* adsorbed NH layer on Si-terminated h-MoSi2(10-11), lateral cell area: 1.07 nm²: rev-vdW-DF2 (remark: not checked against measurements; the surface itself rearranges; at best metastable in rev-vdW-DF2) mean energy of formation per adsorbate from NH3(g) and H2(g) at 18.7 per nm² -0.16 eV